orthorhombic Mg6SeTe5 (Cmmm), under biaxial strain of +1.6% in the (001) plane by DFT (r2SCAN) => lowest optical-branch frequency at the BZ center (negative for an imaginary mode) -87.88 cm⁻¹
cubic Si (silicon) (Pm-3m), under 10 GPa pressure by GFN1-xTB (tight binding) => elastic constant C44 51.94 GPa
delafossite CuO2Rh, (0001)-plane biaxial strain: +3%, cell clamped out of plane by DFT-PBEsol => lowest optical-branch frequency at the BZ center (negative for an imaginary mode) 136.4 cm⁻¹
GeSSe, atomically thin sheet, -3% in-plane biaxial strain by DFT (LDA) => lowest optical-branch frequency at the BZ center (negative for an imaginary mode) 127.2 cm⁻¹